Computed values

reaction Ru(CH3)Cp(CO)2* + O* → Ru(CH3)(CO)2* + cyclo[CH(O)CHCHCHCH]* on Ru(0001) by optB88-vdW//rev-vdW-DF2 (remark: the same calculation in rev-vdW-DF2 missed its lab check; only an estimate, as no saddle converged) => ETS − EIS, with the reactants adsorbed separately as the initial state 1.89 eV
hydroxylated monoclinic HfO2(-111), with 2.3 terminal OH and 2.3 bridging OH per nm², reaction O-H* + WF6 → O-WF5* + HF (first ligand exchange), 1.31 nm² cell by ωB97M-V//r2SCAN+rVV10 (remark: not checked against measurements; includes a rearrangement after desorption; other bonds change too) => energy cost of desorbing the gaseous product from the surface -0.15 eV